Calculated properties

* Mg₅Ag₃Sb (space group P6₃/mcm): DFT-r2SCAN net spin moment 0.00 μB/atom
* Nb₃AsCl₆ (space group P-6): r²SCAN+rVV10 average volume per atom 25.4 A^3/atom
* Zr3Nb4Zn (space group P4/mmm): DFT-r2SCAN average volume per atom 19.4 A^3/atom
* CsTaP₂ (space group I-42d): DFT-r2SCAN net spin moment 0.00 μB/atom
* LiBaSb (space group P-6m2): r²SCAN+rVV10 formation enthalpy -1.13 eV per atom
* Zr₂TcAl (space group P4/mmm): DFT-r2SCAN Drude plasma frequency calculated with r2SCAN 3.17 eV, ρ(300 K) for 8 nm × 8 nm wire from r2SCAN 42.3 uOhm cm, ρph(77 K) from Ziman's formula with r2SCAN 3.10 uOhm cm, temperature coefficient of resistivity (TCR) due to electron-phonon scattering at 300 K, calculated with r2SCAN 0.371 % per K, Drude relaxation time at 300 K (r2SCAN) 21.3 fs, ρ_max/ρ_min over crystal directions in r2SCAN 1.04
* Ba2YPO6 (space group Fm-3m): DFT-HSE06 calculated energy gap 6.06 eV
* thallium thiogallate (space group C2/c): DFT-HSE06 formation enthalpy -0.70 eV per atom